{"formula": "LuGa₂", "sg": "P6/mmm", "xc": "mBEEF", "density of electronic states g(E) within roughly 0.2 eV on either side of the Fermi level [states/eV per atom]": 0.358, "⟨vF⟩ [10⁵ m/s]": 7.227}
{"formula": "TiNbCo5Ni", "sg": "Pmm2", "xc": "DFT-LDA", "density of electronic states g(E) within roughly 0.2 eV on either side of the Fermi level [states/eV per atom]": 1.097, "maximum site-projected spin moment [μB]": 0.000}
{"formula": "Nb₂ReSe₄Te₂", "sg": "P3m1", "xc": "vdW-DF", "density of electronic states g(E) within roughly 0.2 eV on either side of the Fermi level [states/eV per atom]": 0.919}
{"formula": "Co₃Al₂", "sg": "P4/mmm", "case": "+1% biaxial strain in the (001) plane", "xc": "rSCAN", "density of electronic states g(E) within roughly 0.2 eV on either side of the Fermi level [states/eV per atom]": 0.565, "spin polarization P close to the Fermi level [%]": -24.57, "maximum site-projected spin moment [μB]": 2.066}
{"formula": "Ge", "sg": "P6/mmm", "xc": "DFT (PBEsol)", "density of electronic states g(E) within roughly 0.2 eV on either side of the Fermi level [states/eV per atom]": 0.402, "⟨vF⟩ [10⁵ m/s]": 15.25}
{"formula": "D0a TaNi₃", "xc": "revTPSS", "density of electronic states g(E) within roughly 0.2 eV on either side of the Fermi level [states/eV per atom]": 0.618}
{"formula": "Hf₄MoIr₃", "sg": "I4/mmm", "xc": "rev-vdW-DF2", "density of electronic states g(E) within roughly 0.2 eV on either side of the Fermi level [states/eV per atom]": 0.390}
{"formula": "Mn₂MoN", "sg": "R3m", "case": "-2% biaxial strain in the (11-20) plane", "xc": "r2SCAN meta-GGA", "density of electronic states g(E) within roughly 0.2 eV on either side of the Fermi level [states/eV per atom]": 0.723, "⟨vF⟩ [10⁵ m/s]": 2.457, "spin polarization P close to the Fermi level [%]": -37.45, "maximum site-projected spin moment [μB]": 2.702}
{"formula": "CaRuCuSi₂", "sg": "I4̄m2", "xc": "HSE06 hybrid DFT", "density of electronic states g(E) within roughly 0.2 eV on either side of the Fermi level [states/eV per atom]": 0.442}
{"formula": "PtZn7", "sg": "Fm-3m", "case": "+1.5% biaxial strain in the (110) plane", "xc": "HSE06 hybrid DFT", "density of electronic states g(E) within roughly 0.2 eV on either side of the Fermi level [states/eV per atom]": 0.193}
{"formula": "CeNi", "sg": "Cmcm", "xc": "PBEsol+SOC", "density of electronic states g(E) within roughly 0.2 eV on either side of the Fermi level [states/eV per atom]": 2.701, "⟨vF⟩ [10⁵ m/s]": 1.208}
{"formula": "Sc4Sb2PSe", "sg": "P4/mmm", "xc": "mBEEF", "density of electronic states g(E) within roughly 0.2 eV on either side of the Fermi level [states/eV per atom]": 0.270}